## amorphous SiO2 with 4.1 OH per nm², reaction O-[C3H9Si]* + Ru(acac)2(CO)2 → O-Ru(acac)(CO)2* + [C3H9Si]acac (Ru(acac)2(CO)2 = bis(acetylacetonato)dicarbonylruthenium) at a full inhibitor layer of (dimethylamino)trimethylsilane (bound by SiMe3(NMe2) + H* → SiC3H9* + C2H7N; 2.8 per nm²), less one molecule per cell,, 1.45 nm² cell, gas at 10 Pa
transition-state theory on optB88-vdW//r2SCAN+rVV10 results
remark: not checked against measurements; a higher saddle may lie on the way; crowded by its periodic images; one patch of a glass that a learned potential made; the slab has a lower form; with estimated vibrations
log10 of the rate constant of the reaction from the adsorbed state in s⁻¹ (250 °C): -17.3